dried non-crystalline SiO$_2$ with strained, surface-exposed Si and free OH at an areal density of 1.4 nm⁻², C atom (bonded to H, 2 C and Hf; one of 10 alike) of intact adsorbed HfCp2Cl2, surface coverage 0.69 nm⁻²
functional: PBEsol ΔSCF on r2SCAN+rVV10 geometries
remark: its lab check passed, but had no case like this; one small patch, and a learned potential made the glass; the surface is metastable, as it has a lower form
core-level C 1s binding energy (from the vacuum level of the adsorbate-free surface, calibrated to one measured line): 291.14 eV

hydroxylated anatase TiO2(001), with 4.7 terminal OH per nm², C atom (in C2H5O; bonded to 3 H and C) of the adsorbed product of the step OH* + EtOH → OEt* + H2O, coverage 0.78 per nm²
functional: PBEsol ΔSCF on r2SCAN+rVV10 geometries
remark: the real surface's full reconstruction is left out; the product may have lower forms
core-level C 1s binding energy (from the vacuum level of the adsorbate-free surface, calibrated to one measured line): 290.04 eV

aminated m-HfO$_2$(001) with 3.8 bridging NH$_2$/nm² and 3.8 bridging OH/nm², C atom (in C8H25N4Sn; bonded to 3 H and N; 1.7 Å above the adsorbate-free surface's top heavy atom; one of 6 alike) of reacted Sn(NMe2)4 (turned into C8H25N4Sn (with H from the slab, on Hf and N)), surface coverage 0.95 nm⁻²
functional: HSE06 ΔSCF on r2SCAN+rVV10 geometries
remark: its lab check passed, but had no case like this; the surface is metastable, as it has a lower form; other products may be lower
core-level C 1s binding energy (from the vacuum level of the adsorbate-free surface, calibrated to one measured line): 289.67 eV

(0001) surface of ruthenium with every fcc hollow occupied by one hydrogen atom, C atom (in C12H33HfN4, which has no bond to the surface; bonded to 2 H, N and C; C-N 1.50 Å, C-C 1.51 Å; one of 3 alike) of reacted Hf(NEtMe)4 (turned into C12H33HfN4 (with H from the slab, with no bond to the surface)), surface coverage 0.63 nm⁻²
functional: r2SCAN ΔSCF on r2SCAN+rVV10 geometries
remark: its lab check passed, but had no case like this; other products may be lower; the hole is probably overscreened in this small cell
core-level C 1s binding energy (from the Fermi level, calibrated to one measured line): 286.67 eV

SiO$_2$ on (001) silicon, added C atom (bonded to 3 H at 1.09 Å and 1 Si at 1.83 Å; 2.7 Å into the amorphous SiO2 from the interface) at a Si dangling bond (backed by three O) with added CH3 (charge 0; 2.8 Å into the amorphous SiO2 from the interface) in a stack
functional: HSE06 ΔSCF
remark: atoms' shifts narrowly missed their lab check; one small model of the interface
core-level C 1s binding energy (from the valence band maximum of Si, calibrated to one measured line): 283.49 eV

surface-hydroxylated (0001) α-Al$_2$O$_3$ (areal density of bridging OH = 15.3 nm⁻²), C atom (bonded to 3 H and O; one of 4 alike) of intact adsorbed Zr(OMe)4, surface coverage 0.73 nm⁻²
functional: HSE06 ΔSCF on r2SCAN+rVV10 geometries
remark: its lab check passed, but had no case like this
core-level C 1s binding energy (from the vacuum level of the adsorbate-free surface, calibrated to one measured line): 290.12 eV

a-Si$_3$N$_4$ whose surface holds 4.3 F and 4.3 NH per nm², C atom (in C2H3O2; bonded to 3 H and C) of reacted acetic acid (split into C2H3O2 (on Si) and H (on N)), surface coverage 0.86 nm⁻²
functional: PBEsol ΔSCF on r2SCAN+rVV10 geometries
remark: its lab check passed, but had no case like this; one small patch, and a learned potential made the glass; the surface is metastable, as it has a lower form; other products may be lower
core-level C 1s binding energy (from the vacuum level of the adsorbate-free surface, calibrated to one measured line): 290.63 eV

pristine copper (111) substrate, C atom (bonded to 2 H, C and Zn; one of 2 alike) of intact adsorbed ZnEt2, surface coverage 0.67 nm⁻²
functional: PBEsol ΔSCF on r2SCAN+rVV10 geometries
remark: its lab check passed, but had no case like this; at best metastable, as a reacted form is lower
core-level C 1s binding energy (from the Fermi level, calibrated to one measured line): 283.08 eV

pristine cobalt (0001) substrate, C atom (bonded to H and 2 C, and to 3 Co of the surface) of intact adsorbed Pt(MeCp)Me3, surface coverage 1.19 nm⁻²
functional: r2SCAN ΔSCF on r2SCAN+rVV10 geometries
remark: its lab check passed, but had no case like this; at best metastable, as a reacted form is lower
core-level C 1s binding energy (from the Fermi level, calibrated to one measured line): 285.32 eV

hydroxylated wurtzite ZnO(0001) with a bridging OH density of 5.6 × 10¹⁴ cm⁻², C atom (in C9H17N2Zr; bonded to 3 H and N; one of 4 alike) of the adsorbed product of the step O-H* + ZrCp(NMe2)3 → O-Zr(C5H5)(NMe2)2* + HNMe2, surface coverage 0.92 nm⁻²
functional: r2SCAN ΔSCF on r2SCAN+rVV10 geometries
remark: its lab check passed, but had no case like this; the slab has an unscreened polarization field; the slab's own field lowers the top's lines by roughly 0.2 eV against the substrate's; the product may have lower forms
core-level C 1s binding energy (from the vacuum level of the adsorbate-free surface, calibrated to one measured line): 288.22 eV

bare AlN(10-10), C atom (bonded to 2 H and C, and to Al of the surface) of intact adsorbed AlEt3, coverage 1.08 per nm²
functional: PBEsol ΔSCF on r2SCAN+rVV10 geometries
remark: its lab check passed, but had no case like this; partly dissociated, with a bond stretched by over 18%; at best metastable, as a reacted form is lower
core-level C 1s binding energy (from the vacuum level of the adsorbate-free surface, calibrated to one measured line): 289.33 eV

pristine iridium (111) substrate, C atom (bonded to H, 2 C and Ru; C-C 1.50 Å, C-Ru 2.16 Å) of intact adsorbed RuCp2, surface coverage 0.98 nm⁻²
functional: PBEsol ΔSCF on r2SCAN+rVV10 geometries
remark: its lab check passed, but had no case like this; partly dissociated, with a bond stretched by over 18%; at best metastable, as a reacted form is lower
core-level C 1s binding energy (from the Fermi level, calibrated to one measured line): 283.71 eV

H/Si(100)-(2×1) (1 ML, one H per dimer atom), C atom (in C5H12CuNO; bonded to 3 H and N; one of 2 alike) of the adsorbed product of the step Si-H* + Cu(dmap)2 → Si-Cu(dmap)* + Hdmap (dmap = 1-dimethylamino-2-propoxo), surface coverage 0.85 nm⁻²
functional: HSE06 ΔSCF on r2SCAN+rVV10 geometries
remark: its lab check passed, but had no case like this; the product may have lower forms
core-level C 1s binding energy (from the vacuum level of the adsorbate-free surface, calibrated to one measured line): 290.62 eV

clean GaN(10$\bar{1}$0) slab, C atom (bonded to 3 H and In; C-In 2.24 Å; one of 2 alike) of intact adsorbed InMe3, surface coverage 1.01 nm⁻²
functional: r2SCAN ΔSCF on r2SCAN+rVV10 geometries
remark: its lab check passed, but had no case like this; at best metastable, as a reacted form is lower
core-level C 1s binding energy (from the vacuum level of the adsorbate-free surface, calibrated to one measured line): 288.16 eV

bare RuAl(110), C atom (bonded to H, 2 C and Co, and to Ru of the surface) of intact adsorbed CoCp2, coverage 1.00 per nm²
functional: r2SCAN ΔSCF on r2SCAN+rVV10 geometries
remark: its lab check passed, but had no case like this; partly dissociated, with a bond stretched by over 18%; may be in another magnetic state; at best metastable, as a reacted form is lower
core-level C 1s binding energy (from the Fermi level, calibrated to one measured line): 284.15 eV

bare TiN(100), C atom (in CH3Al; bonded to 3 H and Al, and to Ti of the surface) of the adsorbed product of the step AlMe2* → AlMe* + Me* (earlier: AlMe3 monomer dissociates at its bond to Me), coverage 0.86 per nm²
functional: RPBE ΔSCF on r2SCAN+rVV10 geometries
remark: its lab check passed, but had no case like this; the program warned about the relaxation's electronic state; the product may have lower forms
core-level C 1s binding energy (from the Fermi level, calibrated to one measured line): 283.93 eV

bare W(110), C atom (bonded to 2 H and 2 C; one of 2 alike) of intact adsorbed (benzene)(1,3-cyclohexadiene)ruthenium, coverage 0.88 per nm²
functional: PBEsol ΔSCF on r2SCAN+rVV10 geometries
remark: its lab check passed, but had no case like this; partly dissociated, with a bond stretched by over 18%
core-level C 1s binding energy (from the Fermi level, calibrated to one measured line): 285.07 eV

bare NiSi(010), in the setting Pnma, whose b is the shortest axis, C atom (bonded to 3 H and C; one of 6 alike) of intact adsorbed SiH2(NHtBu)2, coverage 0.44 per nm²
functional: PBEsol ΔSCF on r2SCAN+rVV10 geometries
remark: its lab check passed, but had no case like this; the thin slab distorts; the surface is metastable, as it has a lower form; the hole is probably overscreened in this small cell
core-level C 1s binding energy (from the Fermi level, calibrated to one measured line): 285.55 eV

pristine aluminum (111) substrate, C atom (bonded to 3 H and N; one of 8 alike) of intact adsorbed Zr(NMe2)4, surface coverage 0.91 nm⁻²
functional: r2SCAN ΔSCF on r2SCAN+rVV10 geometries
remark: its lab check passed, but had no case like this
core-level C 1s binding energy (from the Fermi level, calibrated to one measured line): 285.83 eV

bare Ta(110), C atom (in CH3; bonded to 3 H, and to 3 Ta of the surface) of reacted AlMe3 (split into C2H5Al (on Ta), H (on Ta) and CH3 (on Ta)), coverage 0.81 per nm²
functional: RPBE ΔSCF on r2SCAN+rVV10 geometries
remark: its lab check passed, but had no case like this; other products may be lower
core-level C 1s binding energy (from the Fermi level, calibrated to one measured line): 284.17 eV

bare ($\bar{1}$11) surface of monoclinic ZrO$_2$, C atom (in CH3O; bonded to 3 H and O) of reacted SiMe3(OMe) (split into C3H9Si (on O) and CH3O (on Zr)), surface coverage 0.75 nm⁻²
functional: PBEsol ΔSCF on r2SCAN+rVV10 geometries
remark: its lab check passed, but had no case like this; other products may be lower
core-level C 1s binding energy (from the vacuum level of the adsorbate-free surface, calibrated to one measured line): 291.02 eV

non-crystalline InGaZnO$_4$ carrying 6.9 OH per nm² of surface, C atom (in C6H17HfN2O; bonded to 3 H and N; C-N 1.45 Å) of the adsorbed product of the step O-Hf(NEtMe)3* + H2O → O-Hf(NEtMe)2(OH)* + HNEtMe (earlier: Hf(NEtMe)4 binds at O-H and loses NEtMe as HNEtMe), surface coverage 0.86 nm⁻²
functional: r2SCAN ΔSCF on r2SCAN+rVV10 geometries
remark: its lab check passed, but had no case like this; one small patch, and a learned potential made the glass; the surface is metastable, as it has a lower form; the product may have lower forms
core-level C 1s binding energy (from the vacuum level of the adsorbate-free surface, calibrated to one measured line): 289.79 eV

bare 4H-SiC(11-20), surface C atom (bonded to H and 3 Si; level with the adsorbate-free surface's top heavy atom) beside reacted H2S (split into SH (on Si) and H (on C)), coverage 0.93 per nm²
functional: PBEsol ΔSCF on r2SCAN+rVV10 geometries
remark: its lab check passed, but had no case like this; other products may be lower
core-level C 1s binding energy (from the vacuum level of the adsorbate-free surface, calibrated to one measured line): 288.74 eV
core-level C 1s binding-energy shift (relative to the substrate's own line): 0.64 eV

Si0.5Ge0.5(100)-(2×1), with one H on each dimer atom, C atom (in C9H21O3Ti; bonded to H, O and 2 C; one of 3 alike) of the adsorbed product of the step Si-H* + Ti(OiPr)4 → Si-Ti(OiPr)3* + iPrOH, coverage 0.82 per nm²
functional: PBEsol ΔSCF on r2SCAN+rVV10 geometries
remark: its lab check passed, but had no case like this; one random arrangement of the alloy; the product may have lower forms
core-level C 1s binding energy (from the vacuum level of the adsorbate-free surface, calibrated to one measured line): 291.36 eV

clean In$_{0.5}$Ga$_{0.5}$As(110) slab, C atom (bonded to 3 H and C; one of 2 alike) of intact adsorbed iPrOH, surface coverage 0.69 nm⁻²
functional: r2SCAN ΔSCF on r2SCAN+rVV10 geometries
remark: its lab check passed, but had no case like this; the alloy is an ordered stand-in
core-level C 1s binding energy (from the vacuum level of the adsorbate-free surface, calibrated to one measured line): 290.17 eV

pristine platinum (111) substrate, C atom (bonded to 3 H and O) of intact adsorbed MeOH, surface coverage 0.94 nm⁻²
functional: r2SCAN ΔSCF on r2SCAN+rVV10 geometries
core-level C 1s binding energy (from the Fermi level, calibrated to one measured line): 285.73 eV

hydroxylated rutile SnO$_2$(110), 4.7 OH_t and 4.7 OH_b per nm², C atom (in C2H6Ga; bonded to 3 H and Ga; one of 2 alike) of the adsorbed product of the step O-H* + GaMe3 → O-GaMe2* + CH4, surface coverage 0.78 nm⁻²
functional: r2SCAN ΔSCF on r2SCAN+rVV10 geometries
remark: its lab check passed, but had no case like this; the product may have lower forms
core-level C 1s binding energy (from the vacuum level of the adsorbate-free surface, calibrated to one measured line): 288.62 eV